Calculated properties

BeCd2HgTe4 (space group Pmm2) | WC | formation energy per atom -0.29 eV/atom